Calculated properties

DFT (LDA) run on (1 1 0) TiRuFeAl surface (space group F-43m), t_film = 8.4 Å (remark: doubtful: it includes the strain energy of another functional's geometry) finished: surface energy γ = 2.88 J/m^2
DFT-PBEsol run on MnRu3Ga2 (space group P2/m) finished: DOS within ~0.4 eV of EF = 0.710 states/eV per atom, spin polarization ratio near the Fermi energy = 17.66 %, max. atomic spin moment ms = 2.754 μ_B